Computed values

We ran r2SCAN+U on Ba2Co(PO4)2 in P21/c and found that its ΔE_hull is 11 meV per atom and its crystallographic density D_x is 4.54 g/cm³.